DFT results

Within RS-DDH, Ca2AuO2Cl in R-3m, no. 166 (remark: doubtful: the k-points may have missed a band edge, or a crossing of bands) is found to have a calculated VBM–CBM gap of 4.8 eV.
HfSn4S7Se3 in P3m1, no. 156 was studied in r2SCAN0, where its calculated direct band gap equals 2.953 eV.
Within r2SCAN, Hf2Cu2PbSiAs2 in P-4m2, no. 115 (same cell size and shape as Hf2Cu2GeSiAs2) is found to have a DOS within ~0.2 eV of E_F of 0.135 states/eV per atom, a G_VRH of 84.86 GPa, a VRH Young's modulus of 217.8 GPa, a single-crystal elastic constant C11 of 300.4 GPa, a single-crystal elastic constant C12 of 138.8 GPa and a single-crystal elastic constant C13 of 109.9 GPa.
Y3O2 in R-3m (on the lattice of Y3N2) was studied in LDA, where its calculated VBM–CBM gap equals 0.0 eV.
Within EV93, TaW3 in Immm, no. 71 (-1.5% biaxial strain parallel to (100)) is found to have a DOS within ~0.2 eV of E_F of 0.356 states/eV per atom and an average electron speed at the Fermi level of 7.731 10⁵ m/s.
Within LDA, ScCoF6 in R-3, no. 148 (same cell size and shape as TlCoF6) is found to have a magnetization M of 0.5 Bohr magnetons per atom.
Within rVV10, Pt2NiCu3 in C2/m, no. 12 is found to have a calculated VBM–CBM gap of 0.0 eV.
MnFe4Co15 in P4/mmm, no. 123 was studied in r2SCAN, where its calculated VBM–CBM gap equals 0.0 eV.
Within HSE06, Zr4FeCu3 in P4/mmm is found to have a magnetization M of 0.3 Bohr magnetons per atom.
W8Pt in I4/mmm, no. 139 was studied in SevenNet-l3i5 (machine-learned potential) (remark: without LO-TO splitting), where its ω_max(Γ) equals 193 1/cm.
Within PBEsol, K2Sb2TeSe3 in P1, no. 1 (same cell size and shape as Rb2Sb2TeSe3) is found to have an effective mass of electrons of 0.41 mₑ.
Ga6AlN2As5 in Cm, no. 8 was studied in PBEsol (remark: doubtful: the gap is so narrow that the bands may be crossed or inverted), where its calculated VBM–CBM gap equals 0.1 eV.
Within MACE-MPA-0 (machine-learned potential), Cs2Rb2KCuSb2 in R-3m, no. 166 (+1% biaxial strain parallel to (10-10)) is found to have a volume per atom of 42 Å^3/atom.
Within HSEsol, Ta3Si in I-4, no. 82 is found to have a volume per atom of 17 Å^3/atom.
FeAl4 in I4/m was studied in PET-OMat-S (machine-learned potential), where its volume per atom equals 14 Å^3/atom.
Rb3TaTe4 in I-43m, no. 217 was studied in PET-OMat-S (machine-learned potential), where its formation energy equals -0.8 eV per atom.
Within PBEsol, ZnNiPd6 in P4/mmm, no. 123 is found to have a magnetization M of 0.0 Bohr magnetons per atom.
Sr2Zr3O8 in C2/m, no. 12 (8 GPa) was studied in RS-DDH, where its calculated direct band gap equals 6.738 eV.
C15 TaCo2 in Fd-3m was studied in PBEsol+SOC, where its DOS within ~0.2 eV of E_F equals 1.452 states/eV per atom, its maximum atom-resolved spin moment equals 0.363 μ_B and its max. abs. orbital moment on a single atom equals 0.029 μ_B.
BiSbP2Te6 in Cm, no. 8 (-1.5% biaxial strain parallel to (100)) was studied in rev-vdW-DF2 (remark: doubtful: the gap is so narrow that the bands may be crossed or inverted), where its calculated VBM–CBM gap equals 0.1 eV.
Within G0W0+BSE, NaLiGeTeO6 in R3, no. 146 (+1% biaxial strain parallel to (0001)) is found to have an E_B of the lowest-lying direct exciton of 1.197 eV, an energy of the lowest optically active exciton of 5.490 eV and an index of refraction n at a wavelength of 589 nm accounting for electron-hole attraction of 1.808.
HgSnSeTe in P63mc, no. 186 was studied in TASK, where its threshold energy for strong absorption (10 per micrometer) equals 1.944 eV, its 589 nm reflectivity equals 34.22 %, its index of refraction at 589 nm equals 3.655, its Im(ñ) at 589 nm equals 0.747, its index of refraction at 193 nm equals 1.651 and its Im(ñ) at 193 nm equals 1.564.
Within r2SCAN, TaCu5 in P-62m, no. 189 (remark: doubtful: two programs disagree under PBEsol) is found to have an index of refraction at 193 nm of 1.026.
Within PBEsol, Au2CuIn in Fm-3m, no. 225 is found to have a min. optical phonon freq. at Γ (imag. as negative) of 84.18 1/cm.
Rb2CrCl2Br2 in I4/mmm (spins alternating (110) planes) was studied in MVS, where its magnetization M equals 0.0 Bohr magnetons per atom.
C7H5Br2NO2 in P-1, no. 2 (-1% strain applied along the [001] axis) was studied in r2SCAN+rVV10, where its calculated VBM–CBM gap equals 2.9 eV.
Within r2SCAN+rVV10, Ba2PtNi3 in R-3m is found to have a volume per atom of 18 Å^3/atom.
Within r2SCAN+rVV10, lead sulfide (PbS) in P63mc, no. 186 is found to have a density of 6.755 g cm⁻³, an avg. NN distance r_NN of 2.682 Å, a unit cell dimension a of 3.978 Å, a c of 17.17 Å and a ⟨d⟩ from the S site to its 3 NNs of 2.682 Å. Experimentally, PbS (Fm-3m) has a density of 7.596 g/cm³ (300 K).
ditantalum boride (Ta2B) in I4/mcm, no. 140 (+1.5% biaxial strain parallel to (001)) was studied in rSCAN, where its DOS within ~0.2 eV of E_F equals 0.448 states/eV per atom.
Within SCAN, Ta2W3N5 in Amm2, no. 38 is found to have a DOS within ~0.2 eV of E_F of 0.373 states/eV per atom.
Within PBEsol, Mg4Sn3S7 in Imm2, no. 44 is found to have a volume per atom of 20 Å^3/atom.
TiNbN2 in P4/mmm, no. 123 (-0.8% biaxial strain parallel to (001)) was studied in r2SCAN (remark: doubtful), where its strain energy equals 2.966 meV/atom.